Computed values

When *NH3 → *NH2 + *H on Rh(111) predosed with fluorine to 11.9 atoms nm⁻² (1.01 nm² cell) is calculated with RPBE//rev-vdW-DF2 (remark: the layer rearranges into a higher form than its reference, and a lower one may exist), the reverse activation energy relative to the separately adsorbed products is 0.39 eV.